First-principles data

At the r2SCAN+U level, Fe1 O8 P2 Sr1 [No. 2] shows a nearest neighbours (P–O) of 1.51 Å, a nearest neighbours (Fe–O) of 1.89 Å and a nearest neighbours (Sr–O) of 2.55 Å. At the r2SCAN+rVV10 level, La2 Sb1 Te3 [No. 129] shows a nearest neighbours (Sb–Sb) of 3.16 Å, a nearest neighbours (Te–Te) of 3.16 Å and a nearest neighbours (La–Te) of 3.27 Å. According to r2SCAN meta-GGA, Au1 Ba3 Mg1 [No. 12] has a nearest neighbours (Ba–Au) of 3.29 Å and a nearest neighbours (Mg–Mg) of 3.36 Å. According to r2SCAN meta-GGA, Pd3 Pt2 V1 [No. 65] has a nearest neighbours (V–Pt) of 2.68 Å, a nearest neighbours (Pd–Pt) of 2.70 Å and a nearest neighbours (Pd–Pd) of 2.73 Å. According to r2SCAN meta-GGA, Ti6CoGa2 [P-62m] has a nearest neighbours (Ti–Co) of 2.40 Å and a nearest neighbours (Ti–Ga) of 2.72 Å. According to r2SCAN+rVV10, Cl3 F2 Rb2 Sb1 [No. 2] has a nearest neighbours (Sb–F) of 1.96 Å, a nearest neighbours (Sb–Cl) of 2.65 Å and a nearest neighbours (Rb–F) of 2.98 Å. At the r2SCAN+rVV10 level, As4 La8 Se3 [No. 12] shows a nearest neighbours (La–As) of 3.00 Å and a nearest neighbours (La–Se) of 3.05 Å. At the r2SCAN meta-GGA level, Cu1 Ga1 Pt1 Zn1 [No. 216] shows a nearest neighbours (Cu–Zn) of 2.61 Å, a nearest neighbours (Pt–Ga) of 2.61 Å and a nearest neighbours (Pt–Zn) of 2.61 Å. According to r2SCAN meta-GGA, Hf1 N6 Zr4 [No. 63] has a nearest neighbours (Zr–N) of 2.12 Å and a nearest neighbours (Hf–N) of 2.19 Å. According to r2SCAN+rVV10, Li2Cu2Br5 [P-1] has a nearest neighbours (Cu–Br) of 2.38 Å and a nearest neighbours (Li–Br) of 2.49 Å. At the r2SCAN+rVV10 level, Cs3 La2 Sc1 Se6 [No. 12] shows a nearest neighbours (Sc–Se) of 2.78 Å, a nearest neighbours (La–Se) of 3.01 Å and a nearest neighbours (Cs–Se) of 3.54 Å. At the r2SCAN+rVV10 level, Bi1 K4 La3 S8 [No. 166] shows a nearest neighbours (Bi–S) of 2.87 Å, a nearest neighbours (La–S) of 2.89 Å and a nearest neighbours (K–S) of 3.20 Å. According to r2SCAN+rVV10, Ba3P2S8 [R-3m] has a nearest neighbours (P–S) of 2.02 Å and a nearest neighbours (Ba–S) of 3.09 Å. At the r2SCAN meta-GGA level, F8 Pu3 [No. 221] shows a nearest neighbours (Pu–F) of 2.44 Å. At the r2SCAN meta-GGA level, In1 La1 Mg1 Sr1 [No. 216] shows a nearest neighbours (La–Mg) of 3.49 Å, a nearest neighbours (Sr–In) of 3.49 Å and a nearest neighbours (Sr–Mg) of 3.49 Å. According to r2SCAN meta-GGA, Co5 Ir2 [No. 12] has a nearest neighbours (Co–Ir) of 2.56 Å. According to r2SCAN meta-GGA, La3MgC4 [C2/m] has a nearest neighbours (C–C) of 1.36 Å, a nearest neighbours (Mg–C) of 2.60 Å and a nearest neighbours (La–C) of 2.75 Å. According to r2SCAN+rVV10, K2 Np1 Se4 Tl1 [No. 10] has a nearest neighbours (Np–Se) of 2.89 Å, a nearest neighbours (Tl–Se) of 2.92 Å and a nearest neighbours (K–Se) of 3.24 Å. According to r2SCAN meta-GGA, K6Cd2O5 [Cm] has a nearest neighbours (Cd–O) of 2.03 Å and a nearest neighbours (K–O) of 2.55 Å. At the r2SCAN+U level, Cu3 F4 H2 O2 [No. 14] shows a nearest neighbours (O–H) of 0.98 Å, a nearest neighbours (H–F) of 1.71 Å, a nearest neighbours (Cu–F) of 1.91 Å and a nearest neighbours (Cu–O) of 1.94 Å. According to r2SCAN+rVV10, As5 La6 Te1 [No. 12] has a nearest neighbours (La–As) of 3.00 Å and a nearest neighbours (La–Te) of 3.22 Å. At the r2SCAN+rVV10 level, C15H11BrF3NO2S [No. 4] shows a nearest neighbours (C–H) of 1.08 Å, a nearest neighbours (C–F) of 1.33 Å, a nearest neighbours (C–O) of 1.35 Å, a nearest neighbours (C–C) of 1.37 Å, a nearest neighbours (O–N) of 1.44 Å and a nearest neighbours (C–S) of 1.72 Å. At the r2SCAN+rVV10 level, Ba8 N2 Rh1 [No. 12] shows a nearest neighbours (Ba–N) of 2.42 Å and a nearest neighbours (Ba–Rh) of 2.98 Å. According to r2SCAN meta-GGA, Cu3 Mn2 Sb4 [No. 194] has a nearest neighbours (Mn–Sb) of 2.63 Å, a nearest neighbours (Cu–Cu) of 2.66 Å and a nearest neighbours (Mn–Mn) of 2.66 Å. At the r2SCAN meta-GGA level, Li2 Mn1 S2 [No. 72] shows a nearest neighbours (Mn–S) of 2.38 Å and a nearest neighbours (Li–S) of 2.44 Å. According to r2SCAN meta-GGA, Rb2TeF8 [Imm2] has a nearest neighbours (Te–F) of 1.93 Å and a nearest neighbours (Rb–F) of 2.72 Å. At the r2SCAN meta-GGA level, TiVAs [Pnma] shows a nearest neighbours (V–As) of 2.46 Å and a nearest neighbours (Ti–As) of 2.60 Å. At the r2SCAN meta-GGA level, Mg3 N1 Zn1 [No. 221] shows a nearest neighbours (Mg–N) of 2.12 Å and a nearest neighbours (Mg–Zn) of 3.00 Å. According to r2SCAN meta-GGA, ordered BaMg2.5Zn1.5 [No. 72] has a nearest neighbours (Mg–Zn) of 2.72 Å and a nearest neighbours (Ba–Zn) of 3.50 Å. At the r2SCAN+rVV10 level, Br2 Sc1 Se2 [No. 2] shows a nearest neighbours (Se–Se) of 2.25 Å and a nearest neighbours (Sc–Br) of 2.62 Å. At the r2SCAN+rVV10 level, Br6 Hg1 In2 Np1 [No. 146] shows a nearest neighbours (Np–Br) of 2.76 Å, a nearest neighbours (In–Br) of 3.17 Å and a nearest neighbours (Hg–In) of 3.33 Å. At the r2SCAN+rVV10 level, Cs2NaSe2 [C2/m] shows a nearest neighbours (Se–Se) of 2.41 Å, a nearest neighbours (Na–Se) of 2.83 Å and a nearest neighbours (Cs–Se) of 3.40 Å.